First-principles data

TiMoReS6 (space group Cm, No. 8), at p = 1.5 GPa
functional: rVV10
remark: without LO-TO splitting
top zone-centre optical mode: 406 cm^-1

AgCu2Cl4 (space group I-4, No. 82)
functional: GFN1-xTB (tight binding)
remark: without LO-TO splitting
top zone-centre optical mode: 272 cm^-1

Ta2O5 (space group Pmmn, No. 59), -3% (001) biaxial strain
functional: r2SCAN
strain energy per atom: 38.16 meV per atom
direction-averaged in-plane stress σip (positive for tension): -14.35 GPa

Sr2SiAl7 (space group P-4m2, No. 115)
functional: PBEsol
formation enthalpy: -0.20 eV/atom

NaAlS2 (space group P-3m1, No. 164)
functional: PET-MAD-S 1.6 (machine-learned potential)
formation enthalpy: -1.40 eV/atom

FeRh2In (space group P4/mmm, No. 123)
functional: r2SCAN
near-Fermi-level density of states (DOS, window half-width ≈ 0.2 eV): 0.568 states/eV per atom
Fermi-surface average of vF: 3.425 10⁵ m/s
spin polarization around the Fermi energy: -42.98 %
largest local spin magnetic moment μ_spin: 3.483 μ_B

TiNiCo4 (space group F-43m, No. 216), constrained to the TiIrCo4 lattice
functional: r2SCAN
remark: doubtful
near-Fermi-level density of states (DOS, window half-width ≈ 0.2 eV): 1.125 states/eV per atom
spin polarization around the Fermi energy: -61.83 %
largest local spin magnetic moment μ_spin: 1.839 μ_B

ZnLaYAl (space group F-43m, No. 216)
functional: r2SCAN
formation enthalpy: -0.39 eV/atom